{"compound": "IrH(PF3)4/SiCl4/H2 thermal ALD process for IrSi on Si-terminated IrSi(011) (b < a < c)", "system": "doses: 10 Pa for 2 s then 100 Pa for 10 s then 100 Pa for 10 s, with 5 s purges", "method": "a mean-field microkinetic model on r2SCAN+rVV10//rev-vdW-DF2 (worse than guessing on published processes)", "remark": "this model missed its lab check; growth from the precursor alone may be false; saturation is unsure, as dense layers rebuild the surface; no growth of IrSi, with solid IrP2 favoured; that may be false, as this functional puts deposition too far uphill; not yet steady", "net growth per cycle (GPC) of Ir at 300 °C [atoms/nm²]": 0.00, "net growth per cycle (GPC) of Si at 300 °C [atoms/nm²]": 0.016, "net growth per cycle (GPC) of Ir at 400 °C [atoms/nm²]": 0.046, "net growth per cycle (GPC) of Si at 400 °C [atoms/nm²]": 0.053}
{"compound": "thermal ALD of Ir on Ir(100) from IrCp(CO)2, then CH3OH", "system": "doses: 10 Pa for 2 s then 100 Pa for 10 s, with 5 s purges", "method": "a mean-field microkinetic model on optB88-vdW//rev-vdW-DF2 (worse than guessing on published processes)", "remark": "this model missed its lab check; the precursor already loosens a ligand as it lands; the model has no sink for the precursor's carbon, so any that stays limits growth; no growth of Ir, with solid C favoured; that may be false, as this functional puts deposition too far uphill", "net growth per cycle (GPC) of Ir at 100 °C [atoms/nm²]": 0.00, "net growth per cycle (GPC) of Ir at 200 °C [atoms/nm²]": 0.00, "net growth per cycle (GPC) of Ir at 300 °C [atoms/nm²]": 0.00, "net growth per cycle (GPC) of Ir at 400 °C [atoms/nm²]": 0.046}